Calculated properties

Task: estimate the hybrid DFT (HSE06) result for Tl2CaBr4 in C2/m.
Answer: atomic volume 36.6 Å³ per atom

Q: What does DFT (r2SCAN) give for a 2D sheet of SnW2Te4Se2?
A: The average nearest-neighbor distance is 2.675 Å, the out-of-plane distance between the outermost atoms is 3.863 Å, the length of lattice vector a is 3.409 Å, the cell length b is 20.40 Å and the mean interatomic distance between tellurium and its 3 nearest neighbouring atoms is 2.897 Å.

Task: estimate the r²SCAN+D4+SOC result for Rb4CsBr5 in Immm.
Answer: directional harmonic mean hole mass ⟨1/mh*⟩⁻¹ 1.527 m_e

Q: What does r²SCAN+D3(BJ)-ATM give for the neutral Bi_Li defect in Bi2RuLiO6 in P2_1/c (40-site supercell, all Δμ = 0 relative to the elemental phases) (remark: not the ground state)?
A: The energy of formation is 3.17 eV.

Q: What does DFT (PBEsol) give for a neutral H interstitial in RhCo3Al4 in P4/mmm (32-atom cell)?
A: The maximum local spin moment is 0.212 μ_B.

Q: What does DFT (PBEsol) give for RuCo3 in P-3m1?
A: The magnetic moment per atom is 1.11 Bohr magnetons per atom.

Q: What does r²SCAN+D3(BJ) give for a (311)-oriented surface of L12 Ru3Nb in Pm-3m (7.0 Å slab)?
A: The surface formation energy is 3.37 J m⁻².

Q: What does MACE-MPA-0 (machine-learned potential) give for GaNi2Zr2Sb in I-42d?
A: The heat of formation is -0.67 eV per atom.

Task: estimate the DFT (r2SCAN) result for a (11-20)-oriented surface of Ir3Ru in R-3m (12.1 Å slab).
Answer: surface formation energy 3.13 J m⁻²

Task: estimate the WC result for a (110)-oriented surface of Hg2Ba in Imma (4.3 Å slab) (remark: doubtful).
Answer: DOS near EF (about ±0.2 eV) 0.566 states/eV per atom

Q: What does r²SCAN+SOC give for the neutral V_Ba defect in AlZnBaSi2 in I-4m2 (25-site supercell, all Δμ = 0 relative to the elemental phases)?
A: The energy of formation is 2.14 eV.

Q: What does hybrid DFT (HSE06) give for the (100) surface of LaAgZn2 in Pnma (10.5 Å film)?
A: The calculated bandgap is 0.00 eV.